According to r²SCAN on HSE06 geometries, zinc on the lanthanum site (Zn_La) in hexagonal La2O3 in P-3m1, trigonal (charge +1, spin 1, about Cs symmetry, nucleus: O with 1 Zn at 2.00 Å and 3 La at 2.45 to 2.63 Å, 3.1 Å from the atom with the most spin) (remark: a lower, rearranged state exists; in a test radical the isotropic part was over 25% off the all-electron value) has an isotropic part of the ¹⁷O hyperfine tensor of -7.28 MHz and a uniaxial hyperfine constant b of the oxygen-17 nucleus (A∥ = a + 2b) of -5.00 MHz.

At the hybrid DFT (HSE06) level, sulfur on the oxygen site paired with barium on the hafnium site (S_O–Ba_Hf) in monoclinic HfO2 in P2_1/c, monoclinic (charge -1, spin 1/2, on the O site with 3 Hf at a mean 2.08 Å, about C1 symmetry, nucleus: O with 3 Hf at 2.06 to 2.25 Å and 1 S at 2.31 Å, 2.31 Å from the atom with the most spin) (remark: this charge is never the stable one) shows an isotropic part of the ¹⁷O hyperfine tensor of -61.4 MHz, a uniaxial hyperfine constant b of the oxygen-17 nucleus (A∥ = a + 2b) of -48.7 MHz, an oxygen-17 quadrupole coupling constant (QCC) of -3.14 MHz, a η of 0.27, a Voronoi atomic spin population ρ of 0.288 electrons and a s-orbital spin population in the atom's PAW sphere of 0.009 electrons.

At the DD-PBE0 on HSE06 geometries level, Hf on Al's site next to interstitial H in α-Al2O3 in R-3c (charge -1, spin 1/2, about C1 symmetry, nucleus: O with 4 Al at 1.84 to 1.98 Å, 3.2 Å from the atom with the most spin) shows an isotropic part of the ¹⁷O hyperfine tensor of -22.9 MHz, a uniaxial hyperfine constant b of the oxygen-17 nucleus (A∥ = a + 2b) of -2.00 MHz, an oxygen-17 quadrupole coupling constant (QCC) of 2.45 MHz and a Voronoi atomic spin population ρ of 0.032 electrons.

According to PBEsol on HSE06 geometries, N on O's site next to Sc on Hf's site in HfZrO4 in Pc (polar orthorhombic phase, Hf and Zr in alternate (001) planes, charge +3, spin 1/2, on the O site with 2 Hf and 1 Zr at a mean 2.11 Å, about C1 symmetry, nucleus: O with 2 Hf at 2.12 to 2.21 Å and 2 Zr at 2.14 to 2.30 Å, 2.53 Å from the atom with the most spin) has an isotropic part of the ¹⁷O hyperfine tensor of -4.30 MHz, a uniaxial hyperfine constant b of the oxygen-17 nucleus (A∥ = a + 2b) of -3.52 MHz, an oxygen-17 quadrupole coupling constant (QCC) of -1.25 MHz and a Voronoi atomic spin population ρ of 0.021 electrons.

According to hybrid DFT (HSE06), Al on Y's site in cubic Y2O3 in Ia-3 (charge +1, spin 1/2, on the Y site with 6 O at a mean 2.28 Å, about C1 symmetry, nucleus: O with 1 Al at 1.87 Å and 3 Y at 2.39 to 2.57 Å, 2.77 Å from the atom with the most spin) has an isotropic part of the ¹⁷O hyperfine tensor of -9.94 MHz, a uniaxial hyperfine constant b of the oxygen-17 nucleus (A∥ = a + 2b) of -14.2 MHz, an oxygen-17 quadrupole coupling constant (QCC) of -2.40 MHz, a η of 0.56, a Voronoi atomic spin population ρ of 0.083 electrons and a s-orbital spin population in the atom's PAW sphere of 0.002 electrons.

At the PBEsol on HSE06 geometries level, nitrogen on the oxygen site paired with lithium on the magnesium site (N_O–Li_Mg) in rock-salt MgO (charge +3, spin 1/2, about Cs symmetry, nucleus: O with 6 Mg at 2.09 to 2.15 Å, 2.56 Å from the atom with the most spin) shows an isotropic part of the ¹⁷O hyperfine tensor of -1.17 MHz, a uniaxial hyperfine constant b of the oxygen-17 nucleus (A∥ = a + 2b) of -5.30 MHz, an oxygen-17 quadrupole coupling constant (QCC) of 0.90 MHz and a Voronoi atomic spin population ρ of 0.032 electrons.

According to r²SCAN on HSE06 geometries, nitrogen on the oxygen site paired with hafnium on the zirconium site (N_O–Hf_Zr) in monoclinic ZrO2 in P2_1/c, monoclinic (charge +2, spin 1/2, on the O site with 3 Zr at a mean 2.09 Å, about C1 symmetry, nucleus: O with 1 Hf at 2.13 Å and 3 Zr at 2.14 to 2.29 Å, 2.61 Å from the atom with the most spin) (remark: in a test radical the isotropic part was over 25% off the all-electron value) has an isotropic part of the ¹⁷O hyperfine tensor of -3.86 MHz and a uniaxial hyperfine constant b of the oxygen-17 nucleus (A∥ = a + 2b) of -2.34 MHz.

According to hybrid DFT (HSE06), magnesium on the titanium site paired with fluorine on the oxygen site (Mg_Ti–F_O) in anatase TiO2 in I4_1/amd, tetragonal (charge 0, spin 1/2, about C2v symmetry, nucleus: O with 2 Ti at 2.07 Å and 1 Mg at 2.17 Å, with the most spin) (remark: this charge is never the stable one) has an isotropic part of the ¹⁷O hyperfine tensor of -48.8 MHz, a uniaxial hyperfine constant b of the oxygen-17 nucleus (A∥ = a + 2b) of -131 MHz, an oxygen-17 quadrupole coupling constant (QCC) of -14.8 MHz, a η of 0.30, a Voronoi atomic spin population ρ of 0.895 electrons and a s-orbital spin population in the atom's PAW sphere of 0.013 electrons.

At the DD-PBE0 on HSE06 geometries level, technetium on the germanium site (Tc_Ge) in argutite (GeO2) (charge 0, spin 3/2, about D2h symmetry, nucleus: O with 3 Ge at 1.88 to 1.91 Å, 3.93 Å from the atom with the most spin, mean of 8 alike) shows an isotropic part of the ¹⁷O hyperfine tensor of -0.66 MHz, a uniaxial hyperfine constant b of the oxygen-17 nucleus (A∥ = a + 2b) of -0.26 MHz, an oxygen-17 quadrupole coupling constant (QCC) of 7.98 MHz and a Voronoi atomic spin population ρ of 0.002 electrons.

According to r²SCAN on HSE06 geometries, Fe on Ga's site next to Mg on Ga's site in β-Ga2O3 in C2/m (charge -1, spin 5/2, on the Ga site with 6 O at a mean 2.00 Å and the Ga site with 6 O at a mean 2.00 Å, about C1 symmetry, nucleus: O with 3 Ga at 1.85 to 2.09 Å and 1 Fe at 2.07 Å, 2.07 Å from the atom with the most spin) (remark: in a test radical the isotropic part was over 25% off the all-electron value) has an isotropic part of the ¹⁷O hyperfine tensor of -11.3 MHz and a uniaxial hyperfine constant b of the oxygen-17 nucleus (A∥ = a + 2b) of -3.07 MHz.

According to DD-PBE0 on HSE06 geometries, Sb on Hf's site in HfSiO4 in I41/amd (charge 0, spin 1/2, about D2d symmetry, nucleus: O with 1 Si at 1.62 Å and 2 Hf at 2.11 to 2.27 Å, 4.54 Å from the atom with the most spin, mean of 4 alike) (remark: this charge is never the stable one) has an isotropic part of the ¹⁷O hyperfine tensor of -7.04 MHz, a uniaxial hyperfine constant b of the oxygen-17 nucleus (A∥ = a + 2b) of -1.81 MHz and a Voronoi atomic spin population ρ of 0.010 electrons.

According to r²SCAN on HSE06 geometries, molybdenum on the zinc site (Mo_Zn) in wurtzite ZnO in P6_3mc, hexagonal (charge +2, spin 1, about C3v symmetry, nucleus: O with 4 Zn at 1.92 to 1.99 Å, 4.35 Å from the atom with the most spin, mean of 6 alike) (remark: in a test radical the isotropic part was over 25% off the all-electron value) has an isotropic part of the ¹⁷O hyperfine tensor of -1.38 MHz and a uniaxial hyperfine constant b of the oxygen-17 nucleus (A∥ = a + 2b) of -0.27 MHz.

According to r²SCAN on HSE06 geometries, a lithium interstitial defect paired with germanium on the silicon site (Li_i–Ge_Si) in α-quartz SiO2 (charge 0, spin 1/2, about C1 symmetry, nucleus: O with 1 Si at 1.61 Å, 1 Li at 1.83 Å and 1 Ge at 2.01 Å, 2.01 Å from the atom with the most spin) (remark: this charge is never the stable one; in a test radical the isotropic part was over 25% off the all-electron value) has an isotropic part of the ¹⁷O hyperfine tensor of -161 MHz and a uniaxial hyperfine constant b of the oxygen-17 nucleus (A∥ = a + 2b) of -32.0 MHz.